Computed values

Within DFT-PBE, RbOs2Se6 (Fd-3m, cubic) is found to have an E_f of -0.01 eV atom⁻¹.
Within DFT-PBE, ZnMnSeTe (R-3m, rhombohedral) (remark: doubtful) is found to have an E_f of -0.37 eV atom⁻¹.
WSnSe4 (P3m1, trigonal) was studied in PET-OMat-S (machine-learned potential) (remark: doubtful: it includes the strain energy of another functional's geometry), where its E_f equals -0.20 eV atom⁻¹.
ScSbSeTe2 (R3m, rhombohedral) was studied in DFT (LDA), where its E_f equals -0.80 eV atom⁻¹.
Within DFT-PBE, ordered Ge0.5Si0.5O2 (C222_1, orthorhombic) is found to have an E_f of -2.20 eV atom⁻¹.
Within DFT-PBEsol, ordered SrHf0.5Ti0.5O3 (Amm2, orthorhombic) is found to have an E_f of -3.37 eV atom⁻¹.
beta-NbRu was studied in PET-MAD-S 1.6 (machine-learned potential), where its E_f equals -0.25 eV atom⁻¹.
Within DFT-PBEsol, NaBa4Bi3O (I4/mcm, tetragonal) is found to have an E_f of -1.25 eV atom⁻¹.
TaNbCN (R3m) was studied in DFT-PBEsol, where its E_f equals -0.95 eV atom⁻¹.
Co3Ni2Ru (P-3m1, trigonal) was studied in DFT-PBE, where its E_f equals 0.10 eV atom⁻¹.
Within PBE+U, Na4Tl2Cr2O7 (P2/c, monoclinic) is found to have an E_f of -1.71 eV atom⁻¹.
ScAsO4 (I-4, tetragonal) was studied in SevenNet-l3i5 (machine-learned potential), where its E_f equals -2.18 eV atom⁻¹.
Sr2AgO6I (Fm-3m, cubic) was studied in DFT (r2SCAN) (remark: doubtful: it includes the strain energy of another functional's geometry), where its E_f equals -1.65 eV atom⁻¹.
Within DFT-PBE, HfSnO4 (P-4m2, tetragonal) (remark: doubtful: it includes the strain energy of another functional's geometry) is found to have an E_f of -2.41 eV atom⁻¹.
Within PBE+D3(BJ), InGaN2 (P3m1) is found to have an E_f of -0.18 eV atom⁻¹.
Mn2PtPd (Pmmm, orthorhombic) was studied in PET-OMat-S (machine-learned potential) (remark: doubtful: it relaxed to a cell whose proportions differ from the given one's by over 8%), where its E_f equals -0.30 eV atom⁻¹.